We ran rigid-ion Morse (force field) on monoclinic Gd$_2$Si$_2$O$_7$ (space group C2/m) (under biaxial strain of -0.75% in the (100) plane) and found that its lowest optical phonon frequency at Γ (imaginary shown as negative) is 92.68 1/cm.

When MnPd2Pb (space group Fm-3m) is calculated with PBEsol, the lowest optical phonon frequency at Γ (imaginary shown as negative) is 97.48 1/cm.

We ran PBEsol on tetragonal MgIn$_2$GeN$_4$ (space group I$\bar{4}$2m) (under biaxial strain of -1% in the (100) plane) and found that its lowest optical phonon frequency at Γ (imaginary shown as negative) is 138.7 1/cm.

We ran PBEsol on NbAuAl2 (space group P4/mmm) (-1% biaxial strain in the (100) plane) and found that its lowest optical phonon frequency at Γ (imaginary shown as negative) is 91.45 1/cm.

We ran PBEsol on Ta3As (space group Pm-3n) (on the lattice of V3As) and found that its lowest optical phonon frequency at Γ (imaginary shown as negative) is 158.7 1/cm.

When tetragonal TiCo$_4$Ge$_3$ (space group I4/mmm) is calculated with r2SCAN (remark: doubtful), the lowest optical phonon frequency at Γ (imaginary shown as negative) is 131.4 1/cm.

We ran LDA on tetragonal InAsO$_4$ (space group I4$_1$/a) and found that its lowest optical phonon frequency at Γ (imaginary shown as negative) is 124.8 1/cm.

When rhombohedral La$_2$InGaO$_6$ (space group R$\bar{3}$) is calculated with r2SCAN, the lowest optical phonon frequency at Γ (imaginary shown as negative) is 41.11 1/cm.

When CdThBr6 (space group C2/m) is calculated with rVV10, the lowest optical phonon frequency at Γ (imaginary shown as negative) is 35.84 1/cm.

We ran PET-MAD-S 1.6 (machine-learned potential) on monoclinic In$_5$P$_3$AsSb (space group Cm) (under biaxial strain of +1.5% in the (001) plane) and found that its lowest optical phonon frequency at Γ (imaginary shown as negative) is 44.66 1/cm.

We ran PET-OMAD-S (machine-learned potential) on Mg4SnS3Se2 (space group Imm2) and found that its lowest optical phonon frequency at Γ (imaginary shown as negative) is 71.82 1/cm.

We ran r2SCAN on orthorhombic Mn$_2$SiSe$_4$ (space group Cmmm) and found that its lowest optical phonon frequency at Γ (imaginary shown as negative) is 82.03 1/cm.

We ran r2SCAN on cubic PtSb$_2$ (space group Fm$\bar{3}$m) and found that its lowest optical phonon frequency at Γ (imaginary shown as negative) is 105.1 1/cm.

We ran PBEsol on Sc3Ti3Ru2Al4 (space group I4/mmm) (+6.75% shear strain between [100] and [001]) and found that its lowest optical phonon frequency at Γ (imaginary shown as negative) is 119.1 1/cm.

We ran r2SCAN on the iridium platinum nickel silicide IrPtNiSi3 (space group R3m) (with the lattice vectors of CoPtNiSi3) and found that its lowest optical phonon frequency at Γ (imaginary shown as negative) is 88.91 1/cm.

We ran r2SCAN on triclinic Na$_4$Sn$_2$Se$_3$STe$_2$ (space group P1) and found that its lowest optical phonon frequency at Γ (imaginary shown as negative) is 27.16 1/cm, its ε$_∞$ (isotropic average) is 4.488 and its orientationally averaged refractive index in the long-wavelength limit is 2.118.

When NbSnS2Se2 (space group P-6m2) is calculated with LDA, the lowest optical phonon frequency at Γ (imaginary shown as negative) is 38.51 1/cm.

When α-SnO (space group P4/nmm) is calculated with optB88-vdW, the lowest optical phonon frequency at Γ (imaginary shown as negative) is 111.7 1/cm.

When tetragonal La$_5$Ag (space group P4/mmm) (under biaxial strain of +1% in the (110) plane) is calculated with PBEsol, the lowest optical phonon frequency at Γ (imaginary shown as negative) is 39.83 1/cm.

We ran PBEsol on tetragonal YGaO$_2$Se (space group P4mm) and found that its lowest optical phonon frequency at Γ (imaginary shown as negative) is 116.8 1/cm.

We ran PBEsol on SrHgCu2As2 (space group P-3m1) and found that its lowest optical phonon frequency at Γ (imaginary shown as negative) is 62.38 1/cm.

We ran PET-OMat-S (machine-learned potential) on rhombohedral CdHgS$_2$ (space group R3m) and found that its lowest optical phonon frequency at Γ (imaginary shown as negative) is 24.18 1/cm.

We ran PET-OMat-S (machine-learned potential) on tetragonal Ni$_2$AlGa (space group P4/mmm) (lattice fixed to that of Pd$_2$AlGa) and found that its lowest optical phonon frequency at Γ (imaginary shown as negative) is 61.31 1/cm.

We ran PET-OMAD-S (machine-learned potential) on rhombohedral MgZr$_2$C (space group R$\bar{3}$m) and found that its lowest optical phonon frequency at Γ (imaginary shown as negative) is 128.4 1/cm.